Q: What does r2SCAN+rVV10 give for La$_{6}$GeAs$_{5}$ [C2/m]?
A: The reflectance (450 nm) is 29 %, the reflectance (550 nm) is 30 %, the reflectance (633 nm) is 31 % and the reflectance (650 nm) is 31 %.

Task: estimate the DFT (r2SCAN) result for La$_{2}$NiAl$_{10}$ [I4/mmm].
Answer: reflectance (450 nm) 57 %, reflectance (550 nm) 60 %, reflectance (633 nm) 62 % and reflectance (650 nm) 62 %

Q: What does DFT (r2SCAN) give for Ta6CrRu [I4/mmm]?
A: The reflectance (450 nm) is 55 %, the reflectance (550 nm) is 55 %, the reflectance (633 nm) is 57 % and the reflectance (650 nm) is 58 %.

Q: What does DFT (r2SCAN) give for Mg$_{10}$Zn$_{3}$Ga$_{3}$ [P-62m]?
A: The reflectance (450 nm) is 82 %, the reflectance (550 nm) is 83 %, the reflectance (633 nm) is 81 % and the reflectance (650 nm) is 81 %.

Q: What does DFT (r2SCAN) give for Sr$_{2}$NiAs$_{2}$ [C2/m]?
A: The reflectance (450 nm) is 34 %, the reflectance (550 nm) is 41 %, the reflectance (633 nm) is 39 % and the reflectance (650 nm) is 39 %.

Task: estimate the DFT (r2SCAN) result for NiCu$_{3}$Zn$_{2}$ [C2/m].
Answer: reflectance (450 nm) 58 %, reflectance (550 nm) 66 %, reflectance (633 nm) 72 % and reflectance (650 nm) 73 %

Q: What does DFT (r2SCAN) give for La$_{3}$CoGa$_{3}$Ge$_{2}$ [P-62m]?
A: The reflectance (450 nm) is 57 %, the reflectance (550 nm) is 55 %, the reflectance (633 nm) is 56 % and the reflectance (650 nm) is 56 %.

Q: What does DFT (r2SCAN) give for La$_{2}$Ni [P-62m]?
A: The reflectance (450 nm) is 54 %, the reflectance (550 nm) is 59 %, the reflectance (633 nm) is 56 % and the reflectance (650 nm) is 55 %.

Q: What does DFT (r2SCAN) give for LaNi4Zn [F-43m]?
A: The reflectance (450 nm) is 45 %, the reflectance (550 nm) is 59 %, the reflectance (633 nm) is 63 % and the reflectance (650 nm) is 63 %.

Task: estimate the DFT (r2SCAN) result for VNi$_{6}$Zn$_{5}$ [Cmmm].
Answer: reflectance (450 nm) 57 %, reflectance (550 nm) 63 %, reflectance (633 nm) 63 % and reflectance (650 nm) 63 %

Q: What does DFT (r2SCAN) give for CoCu$_{2}$Al$_{8}$ [C2/m]?
A: The reflectance (450 nm) is 66 %, the reflectance (550 nm) is 64 %, the reflectance (633 nm) is 66 % and the reflectance (650 nm) is 66 %.

Q: What does r2SCAN+rVV10 give for Hf$_{2}$SbSe$_{2}$ [R-3m]?
A: The reflectance (450 nm) is 38 %, the reflectance (550 nm) is 34 %, the reflectance (633 nm) is 32 % and the reflectance (650 nm) is 32 %.

Task: estimate the DFT (r2SCAN) result for GdAuAl$_{4}$Ge$_{2}$ [R-3m].
Answer: reflectance (450 nm) 51 %, reflectance (550 nm) 48 %, reflectance (633 nm) 47 % and reflectance (650 nm) 46 %

Task: estimate the DFT (r2SCAN) result for Pt$_{7}$InSb$_{2}$ [I4/mmm].
Answer: reflectance (450 nm) 58 %, reflectance (550 nm) 62 %, reflectance (633 nm) 66 % and reflectance (650 nm) 66 %

Q: What does DFT (r2SCAN) give for Sc8AsP3Te3 [R-3m]?
A: The reflectance (450 nm) is 36 %, the reflectance (550 nm) is 33 %, the reflectance (633 nm) is 31 % and the reflectance (650 nm) is 32 %.

Task: estimate the DFT (r2SCAN) result for RhIn$_{5}$ [I4/mcm].
Answer: reflectance (450 nm) 61 %, reflectance (550 nm) 65 %, reflectance (633 nm) 65 % and reflectance (650 nm) 64 %

Task: estimate the DFT (r2SCAN) result for Sr$_{2}$Pd$_{5}$Zn$_{5}$ [Pmmm].
Answer: reflectance (450 nm) 51 %, reflectance (550 nm) 59 %, reflectance (633 nm) 65 % and reflectance (650 nm) 66 %

Q: What does DFT (r2SCAN) give for YAuAl2 [Cmcm]?
A: The reflectance (450 nm) is 57 %, the reflectance (550 nm) is 58 %, the reflectance (633 nm) is 55 % and the reflectance (650 nm) is 55 %.

Q: What does DFT (r2SCAN) give for Sc$_{2}$Pt$_{2}$Sn [C2/c]?
A: The reflectance (450 nm) is 43 %, the reflectance (550 nm) is 48 %, the reflectance (633 nm) is 53 % and the reflectance (650 nm) is 53 %.

Task: estimate the DFT (r2SCAN) result for MnRh$_{4}$Ga$_{3}$ [R-3m].
Answer: reflectance (450 nm) 47 %, reflectance (550 nm) 49 %, reflectance (633 nm) 48 % and reflectance (650 nm) 48 %

Task: estimate the DFT (r2SCAN) result for CoNi$_{2}$Al$_{3}$ [P4/mmm].
Answer: reflectance (450 nm) 42 %, reflectance (550 nm) 37 %, reflectance (633 nm) 40 % and reflectance (650 nm) 42 %

Task: estimate the DFT (r2SCAN) result for Ca$_{2}$Pt$_{3}$Ge$_{4}$ [Cmce].
Answer: reflectance (450 nm) 50 %, reflectance (550 nm) 56 %, reflectance (633 nm) 58 % and reflectance (650 nm) 58 %

Q: What does DFT (r2SCAN) give for Mg2Rh5SnSi2 [P4/mbm]?
A: The reflectance (450 nm) is 48 %, the reflectance (550 nm) is 55 %, the reflectance (633 nm) is 56 % and the reflectance (650 nm) is 56 %.

Task: estimate the DFT (r2SCAN) result for Ta$_{2}$RhGa$_{3}$ [P6$_{3}$/mmc].
Answer: reflectance (450 nm) 51 %, reflectance (550 nm) 46 %, reflectance (633 nm) 52 % and reflectance (650 nm) 53 %

Q: What does DFT (r2SCAN) give for Mg3IrPt2 [Cmmm]?
A: The reflectance (450 nm) is 59 %, the reflectance (550 nm) is 66 %, the reflectance (633 nm) is 69 % and the reflectance (650 nm) is 69 %.

Task: estimate the DFT (r2SCAN) result for SrY2Zn3 [P4/mmm].
Answer: reflectance (450 nm) 50 %, reflectance (550 nm) 49 %, reflectance (633 nm) 52 % and reflectance (650 nm) 53 %

Task: estimate the DFT (r2SCAN) result for LuPb$_{3}$ [Pm-3m].
Answer: reflectance (450 nm) 67 %, reflectance (550 nm) 71 %, reflectance (633 nm) 74 % and reflectance (650 nm) 74 %

Task: estimate the DFT (r2SCAN) result for ZrCoIrAl [F-43m].
Answer: reflectance (450 nm) 47 %, reflectance (550 nm) 45 %, reflectance (633 nm) 42 % and reflectance (650 nm) 42 %

Q: What does DFT (r2SCAN) give for Fe$_{2}$MnGa [F-43m]?
A: The reflectance (450 nm) is 49 %, the reflectance (550 nm) is 52 %, the reflectance (633 nm) is 48 % and the reflectance (650 nm) is 48 %.

Q: What does DFT (r2SCAN) give for SrIr$_{2}$B$_{2}$ [Fddd]?
A: The reflectance (450 nm) is 41 %, the reflectance (550 nm) is 40 %, the reflectance (633 nm) is 41 % and the reflectance (650 nm) is 41 %.

Task: estimate the DFT (r2SCAN) result for CaLaIn$_{2}$ [P4/mmm].
Answer: reflectance (450 nm) 60 %, reflectance (550 nm) 64 %, reflectance (633 nm) 62 % and reflectance (650 nm) 62 %

Q: What does DFT (r2SCAN) give for NiIrZn [C2/m]?
A: The reflectance (450 nm) is 56 %, the reflectance (550 nm) is 62 %, the reflectance (633 nm) is 65 % and the reflectance (650 nm) is 66 %.